Computed values

With r2SCAN+D3(BJ), we obtain for C₅H₆N₂O₄ [#2] (+3% (010) biaxial strain) an E_strained − E_unstrained of 0.861 meV per atom and a mean in-plane stress σ_∥ (positive = tensile) of 0.505 GPa.

With MACE-MPA-0 (machine-learned potential), we obtain for UHg₂ [#191] (under biaxial strain of +3.6% in the (0001) plane, other dimensions fixed) an E_strained − E_unstrained of 30.80 meV per atom and a mean in-plane stress σ_∥ (positive = tensile) of 5.268 GPa.

Calculations on Sc₅Ag₄In [#123] (under biaxial strain of +2.25% in the (001) plane, other dimensions fixed) with SevenNet-l3i5 (machine-learned potential) yield an E_strained − E_unstrained of 8.672 meV per atom and a mean in-plane stress σ_∥ (positive = tensile) of 2.836 GPa.

With PET-OMAD-S (machine-learned potential), we obtain for ZrW2TiC4 [C2/m] (+1.6% biaxial strain in the (001) plane) an E_strained − E_unstrained of 9.654 meV per atom and a mean in-plane stress σ_∥ (positive = tensile) of 8.826 GPa.

With SevenNet-0 (machine-learned potential), we obtain for hexagonal cadmium sulphide (under +1.5% shear between [0001] and [112̄0]) an E_strained − E_unstrained of 0.213 meV per atom and a shear stress τ of 0.174 GPa.

With r2SCAN+rVV10, we obtain for B8 barium oxide (-2.4% (112̄0) biaxial strain) an E_strained − E_unstrained of 10.26 meV per atom and a mean in-plane stress σ_∥ (positive = tensile) of -3.170 GPa.

Calculations on Pb₅ZnSe₆ [#12] (ε_[001] = +2%, uniaxial) with GFN1-xTB (tight binding) yield an E_strained − E_unstrained of 0.455 meV per atom and an axial stress under uniaxial loading (tensile positive) of 0.205 GPa.

Calculations on SrSb₄O₆Br₂ [#139] (+1.5% (001) biaxial strain) with r2SCAN+D3(BJ) yield an E_strained − E_unstrained of 4.747 meV per atom and a mean in-plane stress σ_∥ (positive = tensile) of 2.826 GPa.

Calculations on Sr3LaRuZnO8 [Amm2] (-1.6% biaxial strain in the (100) plane) with MACE-MPA-0+D3(BJ) (machine-learned potential) yield an E_strained − E_unstrained of 4.596 meV per atom and a mean in-plane stress σ_∥ (positive = tensile) of -3.397 GPa.

Calculations on hexagonal GST-147 (under +2.25% shear between [112̄0] and [11̄00]) with r2SCAN+rVV10 yield an E_strained − E_unstrained of 1.572 meV per atom and a shear stress τ of 0.700 GPa.

With MACE-MPA-0 (machine-learned potential), we obtain for MgCdZn2O4 [R3m] (-2% uniaxial strain along [0001]) an E_strained − E_unstrained of 2.642 meV per atom and an axial stress under uniaxial loading (tensile positive) of -3.116 GPa.

With PET-MAD-S 1.6 (machine-learned potential), we obtain for Li4CuBr5 [R3m] (+2% uniaxial strain along [11-20], other dimensions held) an E_strained − E_unstrained of 1.185 meV per atom and an axial stress under uniaxial loading (tensile positive) of 0.766 GPa.